compound; symmetry; method; result
C8H7BaNO5; P-1; r²SCAN+rVV10; "elastic stiffness constant C11 28.8 GPa; elastic stiffness constant C12 22.8 GPa; elastic stiffness constant C13 20.5 GPa; elastic stiffness constant C22 77.7 GPa; elastic stiffness constant C23 24.7 GPa; elastic stiffness constant C33 89.8 GPa"
La3Mg4Ga4 intermetallic; Immm, No. 71; DFT-r2SCAN; "gallium 4p occupation number per atom 2.9; centre of gravity of the occupied Ga 4p states with respect to the Fermi energy -1.47 eV"
barium calcium tantalum oxide Ba2CaTaO6; C2/m, No. 12; DFT-r2SCAN; "relative change in magnetic moment per unit volumetric strain, (dM/M)/(dV/V) 0.31; hydrostatic bulk modulus 114 GPa"
Au2GeTe3; Imm2, No. 44; r²SCAN+rVV10; "elastic stiffness constant C44 25.2 GPa; elastic stiffness constant C55 22.1 GPa; elastic stiffness constant C66 11.1 GPa"
Sr2Pt4InSn3 intermetallic; P-4m2, No. 115; DFT-r2SCAN; "Bader volume averaged over Sr sites 19.2 Å³; Bader volume averaged over Pt sites 27.5 Å³; Bader volume averaged over In sites 20.1 Å³; Bader volume averaged over Sn sites 21.2 Å³"
BaMo3O10; P21/c; DFT-r2SCAN; mean atomic volume 13.9 Å³/atom
CoBaO2Cl; Cmcm, No. 63; DFT-r2SCAN; average spin moment per Co atom including induced moments 1.89 μB
Ni6SnTe2; I4mm; DFT-r2SCAN; "elastic stiffness constant C11 182 GPa; elastic stiffness constant C12 74.0 GPa; elastic stiffness constant C13 98.5 GPa; elastic stiffness constant C33 177 GPa; elastic stiffness constant C44 63.1 GPa; elastic stiffness constant C66 44.1 GPa"